According to the Bethe-Salpeter equation for an X-ray absorption spectrum (on r²SCAN's bands), orthorhombic Sc2SeS2 (Immm) has a Bethe–Salpeter S 1s photoabsorption cross section at the lowest-energy peak of 0.19 Mb.